| compound | system | method | shortest Cu-Ru distance [Å] | Bader charge of the Cu solute [e] | expansion normal to the boundary, relative to the clean one [Å] |
|---|---|---|---|---|---|
| Cu-doped (11-21)[1-100] symmetric tilt grain boundary in hcp Ru | substituting for Ru, 4.77 solute atoms per nm² | DFT-r2SCAN | 2.47 | 0.07 | -0.07 |